{"compound": "AlH(CH3)F* on γ-TiAl(110) with Al termination", "method": "RPBE//rev-vdW-DF2", "remark": "the same calculation in rev-vdW-DF2 missed its lab check on binding energies", "harmonic ΔG_ads at 200 °C, 10 Pa [eV]": 0.07, "harmonic ΔG_ads at 300 °C, 10 Pa [eV]": 0.33, "harmonic ΔG_ads at 400 °C, 10 Pa [eV]": 0.60}
{"compound": "CH3NCH2 adsorbed on Si-terminated HfSi(210) (axes b < c < a)", "method": "rev-vdW-DF2", "remark": "this method missed its lab check on binding energies", "harmonic ΔG_ads at 200 °C, 10 Pa [eV]": -0.34, "harmonic ΔG_ads at 300 °C, 10 Pa [eV]": -0.06, "harmonic ΔG_ads at 400 °C, 10 Pa [eV]": 0.21}
{"compound": "AlCl3/Rh(111) adsorption system", "method": "r2SCAN+rVV10//rev-vdW-DF2", "remark": "the same calculation in rev-vdW-DF2 missed its lab check on binding energies; some starts fell apart, so it may be short-lived; the slab's lower magnetic state isn't used", "harmonic ΔG_ads at 200 °C, 10 Pa [eV]": -1.29, "harmonic ΔG_ads at 300 °C, 10 Pa [eV]": -1.04, "harmonic ΔG_ads at 400 °C, 10 Pa [eV]": -0.80}
{"compound": "H2O/Mo(110) adsorption system", "method": "RPBE//rev-vdW-DF2", "remark": "the same calculation in rev-vdW-DF2 missed its lab check on binding energies", "harmonic ΔG_ads at 200 °C, 10 Pa [eV]": 0.78, "harmonic ΔG_ads at 300 °C, 10 Pa [eV]": 0.98, "harmonic ΔG_ads at 400 °C, 10 Pa [eV]": 1.19}